Simulation summary

Compound, Case, Theory, Remark, E_ads (negative for stable adsorption) [eV]
H2S on AlN(10-10) with full NH2 coverage of the top Al atoms and full H coverage of the top N atoms (one per atom), "not dissociated, surface concentration 1.08E14 cm-2", ωB97M-V//r2SCAN+rVV10, "not checked against measurements; at best metastable, as a reacted form is lower in r2SCAN+rVV10", -0.30